DFT-r2SCAN gives the (001) surface of Y2Ir [Pnma] (remark: on (001), next to Ir and Y) a barrier to splitting adsorbed N2 in r2SCAN of 1.19 eV and an energy of N2's fragments side by side in r2SCAN of -1.64 eV.
DFT-r2SCAN predicts that the (011) surface of Pd3P [Pnma] has a surface energy of 1.32 J/m2.
DFT-r2SCAN gives a (101̄0)-oriented surface of hexagonal HfZr₄N (hafnium zirconium nitride) [P6₃/mmc, No. 194] a surface energy of 1.85 J/m2.
r²SCAN+rVV10 gives the V_Te⁰ defect in tetragonal ordered Cd₀.₂Zn₀.₈Te [I4̄, No. 82] (μ_Te at the Te-rich limit) a defect formation energy of 3.11 eV.
r²SCAN+rVV10 predicts that trigonal NaSnSbTe₃ [P3m1, No. 156] has a shear modulus of 21 GPa and a Young's modulus of 52 GPa.
r²SCAN+U gives TlCa8Cr7F40 [P-1] a bulk modulus of 55 GPa.
r²SCAN, against HSE06's band edges predicts that the Hᵢ defect in beta-magnesium silicide has a defect's donor level, below the conduction-band bottom of 0.05 eV, a defect's deepest level, from the nearer band edge of 0.05 eV, a defect's acceptor level, above the valence-band top of 0.52 eV and a formation energy of interstitial H⁺ at the valence-band top of 1.15 eV.
revTPSS predicts that hexagonal Y₅Ge₃ (yttrium germanide) [P6₃/mcm, No. 193] has a density of 5.57 g/cm³ and a states at Fermi level of 0.52 per eV per atom. Experimentally, it has a density of 5.4 g/cm³ (hexagonal).
DFT-r2SCAN predicts that Ni5Cu4 [P-3m1] has a volume of 10.9 Å³/atom.
G0W0 from r²SCAN, before the exciton gives monoclinic AuAsO₄ [C2/c, No. 15] a calculated band gap by G0W0, before the exciton of 4.30 eV.
DFT-r2SCAN gives orthorhombic Ni₂CrSe₄ (nickel chromium selenide) [Imma, No. 74] (remark: with most of the surface rearranged) an elongation of the equilibrium shape of 1.2, a flatness of the equilibrium shape of 1.17, a share of the equilibrium shape on its main form of face of 42 %, a mean surface energy of the equilibrium shape of 0.524 J/m², a formation energy of a 5 nm particle of -0.425 eV per atom and a sphericity of the equilibrium shape of 0.88.
DFT-HSE06 predicts that CaZnTeSe [R3m] has a calculated band gap of 2.39 eV.
DFT-r2SCAN gives the (31-1) surface of ScHf3N4 [C2/m] a surface energy of 1.66 J/m2.
DFT-r2SCAN predicts that tetragonal DyZnAsO [P4/nmm, No. 129] has a shear modulus of 41 GPa and a Young's modulus of 106 GPa.
DFT-HSE06 predicts that monoclinic BiSbTe₃ [P2/m, No. 10] has a calculated least direct gap of 0.47 eV and a calculated band gap with spin-orbit coupling of 0.16 eV.
r²SCAN+rVV10 predicts that cubic Sr₂CdTeO₆ [Fm3̄m, No. 225] has a net moment of 0.00 μB/atom.